Simulation summary

the gas-phase dissociation Sn(allyl)Me3 → Sn(allyl)Me2 + CH3 was studied in ωB97M-V//ωB97X-D3(BJ) (remark: not checked against measurements), where its bond dissociation energy at 0 K equals 2.95 eV. the gas-phase dissociation GaCpMe → GaMe + Cp was studied in PBE0-D3(BJ)//ωB97X-D3(BJ) (remark: not checked against measurements), where its bond dissociation energy at 0 K equals 1.31 eV. the unimolecular decomposition of SiHFI2(g) to SiFI2(g) and H(g) was studied in CCSD(T)//ωB97X-D3(BJ) (remark: not checked against measurements), where its bond dissociation energy at 0 K equals 3.75 eV. Within r²SCAN-D4//ωB97X-D3(BJ), the gas-phase dissociation HNEtMe → CH3NHCHCH3 + H (parent molecule: ethylmethylamine) (remark: not checked against measurements) is found to have a bond dissociation energy at 0 K of 3.61 eV. Within CCSD(T)//ωB97X-D3(BJ), the gas-phase dissociation SiCl(OMe) → Si(OMe) + Cl (remark: not checked against measurements) is found to have a bond dissociation energy at 0 K of 4.62 eV. Within PBE0-D3(BJ)//ωB97X-D3(BJ), the gas-phase dissociation RuCpCl → RuCp + Cl (remark: not checked against measurements) is found to have a bond dissociation energy at 0 K of 4.89 eV. the unimolecular decomposition of SiHFClI(g) to SiHFCl(g) and I(g) was studied in PBE0-D3(BJ)//ωB97X-D3(BJ) (remark: not checked against measurements), where its bond dissociation energy at 0 K equals 3.22 eV. the gas-phase dissociation AsH2(OMe) → AsH2 + OCH3 was studied in CCSD(T)//ωB97X-D3(BJ) (remark: not checked against measurements), where its bond dissociation energy at 0 K equals 2.87 eV. the unimolecular decomposition of RuF3(OH)(g) to RuF2(OH)(g) and F(g) was studied in ωB97M-V//ωB97X-D3(BJ) (remark: not checked against measurements; a ground state's spin is unsure), where its bond dissociation energy at 0 K equals 3.31 eV. the gas-phase dissociation PH2(tBu) → PH(tBu) + H was studied in B2GP-PLYP-D3(BJ)//ωB97X-D3(BJ) (remark: not checked against measurements), where its bond dissociation energy at 0 K equals 3.36 eV. the gas-phase dissociation SbFCl → SbCl + F was studied in r²SCAN-D4//ωB97X-D3(BJ) (remark: not checked against measurements), where its bond dissociation energy at 0 K equals 4.38 eV. the gas-phase dissociation FSO3H → OSFO2 + H (parent molecule: fluorosulfonic acid) was studied in r²SCAN-D4//ωB97X-D3(BJ) (remark: not checked against measurements), where its bond dissociation energy at 0 K equals 4.26 eV. Within ωB97M-V//ωB97X-D3(BJ), the gas-phase dissociation FeCp(OH) → FeCp + OH (remark: not checked against measurements; a ground state's spin is unsure) is found to have a bond dissociation energy at 0 K of 4.62 eV. Within r²SCAN-D4//ωB97X-D3(BJ), the unimolecular decomposition of CH2FI(g) to CHFI(g) and H(g) (remark: not checked against measurements) is found to have a bond dissociation energy at 0 K of 3.97 eV. the gas-phase dissociation Y(MeCp)2 → Y(MeCp) + MeCp was studied in r²SCAN-D4//ωB97X-D3(BJ) (remark: not checked against measurements; a ground state's spin is unsure), where its bond dissociation energy at 0 K equals 4.33 eV. Within CCSD(T)//ωB97X-D3(BJ), the gas-phase dissociation tBuF → tBu + F (parent molecule: tert-butyl fluoride) (remark: not checked against measurements) is found to have a bond dissociation energy at 0 K of 4.98 eV.